Simulation summary

[r2SCAN] GaSrAsO (R3m, no. 160): theoretical least direct gap = 1.67 eV
[r2SCAN+rVV10 with independent particles and r2SCAN+rVV10's gap] Au3Cs3As2 (R-3m, no. 166): electronic permittivity by independent particles = 7.94, spread of the onset of absorption between polarisations = 0.01 eV